Calculated properties

According to r²SCANh, BiAlCdTe (space group Pca2<sub>1</sub>) has a formation energy of -0.32 eV per atom.

At the r²SCAN level, LiTlPbO4 (space group Imma) shows a lattice thermal conductivity along a at 300 K by the Boltzmann equation in r2SCAN of 3.70 W/(m K), a lattice thermal conductivity along b at 300 K by the Boltzmann equation in r2SCAN of 2.90 W/(m K), a lattice thermal conductivity along c at 300 K by the Boltzmann equation in r2SCAN of 3.07 W/(m K), a free path beyond which half of the heat is carried at 300 K by the Boltzmann equation in r2SCAN of 12.1 nm, a mean lattice thermal conductivity with one isotope of each element at 300 K by the Boltzmann equation in r2SCAN of 3.23 W/(m K) and a share of the heat-carrying phonons' scattering that is by four-phonon collisions at 300 K by the Boltzmann equation in r2SCAN of 13.5 %.

According to G0W0 from r²SCAN (with r²SCAN's spin-orbit coupling added), Ca<sub>2</sub>Nb<sub>2</sub>O<sub>7</sub> (calcium pyroniobate) (space group P-31m) has a calculated least direct gap by G0W0 with spin-orbit coupling of 7.39 eV and a calculated excess of the least direct gap over the band gap by G0W0 with spin-orbit coupling of 0.04 eV.

At the MPB, on r²SCAN with the gap of HSE06 level, MoMgN<sub>2</sub> (space group P6<sub>3</sub>/mmc) (remark: the shortest wavelength that was tried) shows a shortest wavelength at which a waveguide's dispersion is anomalous of 1130 nm.

According to RPBE, the (001) surface of Pt2Ge3 (space group Pnma) has an adsorption energy of H by RPBE of -0.10 eV.

At the r²SCAN level, the AlGa<sub>3</sub>Mg<sub>3</sub>(105) surface (space group Imm2) shows a surface energy of 0.77 J/m².

According to r²SCAN, the Ga<sub>3</sub>Os(001) surface (space group P4<sub>2</sub>/mnm) (remark: may be polar) has a surface energy of 1.76 J/m².

At the r²SCAN+rVV10 level, LiN<sub>2</sub> (space group P6<sub>3</sub>/mmc) shows a volume of 9.5 Å³ per atom.

At the DD-r²SCANH with spin-orbit coupling level, α-Bi<sub>2</sub>O<sub>5</sub>Se shows an excess of the least direct gap over the band gap by DD-r2SCANH of 0.08 eV.

At the r²SCAN level, AlCu<sub>3</sub> (space group Pmmn) shows a resistivity at 300 K of a square wire 8 nm wide in r2SCAN, with any correction for spin-orbit coupling of 12.7 μΩ cm, a Drude lifetime of the electrons at 300 K in r2SCAN, with any correction for spin-orbit coupling of 16.4 fs, a phonon-limited resistivity at 77 K by Ziman's formula in r2SCAN, with any correction for spin-orbit coupling of 0.62 μΩ cm, a plasma energy in r2SCAN, with any correction for spin-orbit coupling of 8.22 eV, a rise of the phonon-limited resistivity with temperature at 300 K of 0.372 % per K and a ratio of the highest to the lowest resistivity by direction in r2SCAN, with any correction for spin-orbit coupling of 1.49.

At the r²SCAN level, IrLi<sub>4</sub>O<sub>4</sub> (space group I4/m) shows a formation energy of -1.68 eV per atom.

According to r²SCAN+U, LiMn<sub>2</sub>O<sub>9</sub>P<sub>2</sub> (space group Pnma) (remark: without scattering by spins) has a mean lattice thermal conductivity with one isotope of each element at 300 K by the Boltzmann equation in r2SCAN+U of 2.70 W/(m K).